Crystal; Case; Functional; Remark; Formation energy at the electrode's Fermi level (against Si and hcp Zr) [eV]
Zr site occupied by Si in a stack of amorphous ZrO2 between two TiN(001) contacts with an extra 5.2 O per nm²; 2.5 Å from the electrode's outer plane at interface 1, at a site bonded to 1 N + 6 O, 8.6×10¹³ per cm²; r²SCAN; "one site in one model; includes a wider rearrangement of the stack; not checked against measurements"; 2.97